formula; system; method; remark; result
gaseous AlMe2(iBu)⁻; doublet, anion of: isobutyldimethylaluminium; ωB97X-D3(BJ); the ion is at best metastable; "shortest centre–ligand Al–C bond distance 2.016 Å; longest centre–ligand distance r_max(Al–C) 2.028 Å; θ_min(C–Al–C) 110 °; largest ∠C–Al–C 113 °"
a-Al2O3 with a surface OH coverage of 7.2 per nm²; "reaction O-[C3H9Si]* + WCl5 → O-WCl4* + [C3H9Si]Cl at a full inhibitor layer of (dimethylamino)trimethylsilane (bound by SiMe3(NMe2) + H* → SiC3H9* + C2H7N; 2.7 per nm²), less one molecule per cell,, in-plane cell area 1.11 nm²"; r2SCAN+rVV10; "one patch of a glass that a learned potential made; the slab has a lower form"; "Si–Cl distance of the forming or breaking bond in the activated complex 2.66 Å; W–O distance of the forming or breaking bond in the activated complex 1.89 Å; Si–O distance of the forming or breaking bond in the activated complex 2.22 Å; W–Cl distance of the forming or breaking bond in the activated complex 2.42 Å"
gas-phase electron-impact dissociative ionization e + BCl(OH) → BCl⁺ + OH + 2e; -; ωB97M-V//ωB97X-D3(BJ); not checked against measurements; thermochemical threshold Eth(0 K) 14.46 eV
gas-phase ion-pair formation e⁻ + Co(CO)(NO)(NCMe) → Co(CO)(NO)⁻ + MeCN⁺ + e⁻; NCMe: acetonitrile; B2GP-PLYP-D3(BJ)//ωB97X-D3(BJ); not checked against measurements; thermochemical threshold Eth(0 K) 11.94 eV